CuPt3Co3 [Cm], +6.75% shear strain between [001] and [010]; HSEsol (remark: doubtful: the run may have ended in a false, metastable or unconverged electronic or spin state); density of states within about 0.2 eV of the Fermi energy: 0.270 states/eV per atom; spin polarization near the Fermi level: -11.03 %; highest spin magnetic moment among all atomic sites: 2.255 Bohr magnetons
Mn2YbLiP2 [P-3m1]; r2SCAN (remark: not the ground state; doubtful); atomic volume: 13.7 Å³ per atom